Calculated properties

## rock-salt ScN [Fm-3m]
DFT (PBEsol) results
DOS within ~0.2 eV of E_F: 0.031 states/eV per atom
Hill-averaged shear modulus G_H: 166.4 GPa
polycrystalline Young's modulus (Hill): 396.4 GPa
elastic stiffness constant C11: 429.5 GPa
elastic stiffness constant C12: 106.4 GPa
elastic stiffness constant C44: 169.7 GPa